Compound	Space group	System	Method	Remark	Result
titanium tin selenide (TiSnSe₄)	#12	2D form, 2L	DFT (LDA)	-	density of states within about 0.2 eV of the Fermi level 0.236 states/eV per atom
lithium iron arsenide(1 0 0)	#129	slab thickness = 7.6 Å	DFT-PBE	-	density of states within about 0.2 eV of the Fermi level 0.634 states/eV per atom; spin polarisation near the Fermi level -29.98 %; largest spin moment on one atom 2.107 μB
NbPS(0 0 1)	#71	slab thickness = 18.0 Å	DFT (LDA)	-	density of states within about 0.2 eV of the Fermi level 0.442 states/eV per atom
intermetallic PdAgCuIn(112̄0)	#156	slab thickness = 7.6 Å	PW91	doubtful	density of states within about 0.2 eV of the Fermi level 0.406 states/eV per atom
titanium cobalt silicide (TiCoSi)	#62	(0 1 0) surface plane, slab thickness = 5.5 Å	DFT (LDA)	-	density of states within about 0.2 eV of the Fermi level 0.780 states/eV per atom
L10 GaTi(1 1 0)	-	slab thickness = 9.8 Å	DFT-PBEsol	-	density of states within about 0.2 eV of the Fermi level 0.817 states/eV per atom
hexagonal close-packed zirconium(101̄1)	-	slab thickness = 9.9 Å	DFT-r2SCAN	-	density of states within about 0.2 eV of the Fermi level 1.412 states/eV per atom
titanium monosilicide	#65	-	DFT-PBE	-	density of states within about 0.2 eV of the Fermi level 0.596 states/eV per atom; mean Fermi velocity 4.301 10⁵ m/s
AuGa2	-	(111) film, about 7 Å thick	DFT-r2SCAN	-	density of states within about 0.2 eV of the Fermi level 0.396 states/eV per atom
intermetallic NbIr₃(1 1 1)	#221	slab thickness = 9.1 Å	DFT-PBE	-	density of states within about 0.2 eV of the Fermi level 0.821 states/eV per atom
zirconium digermanide(0 0 1)	#63	slab thickness = 3.8 Å	DFT-PBEsol	doubtful	density of states within about 0.2 eV of the Fermi level 0.782 states/eV per atom
AuCu3-type Tl₃La(1 1 1)	-	slab thickness = 11.1 Å	PW91	-	density of states within about 0.2 eV of the Fermi level 0.691 states/eV per atom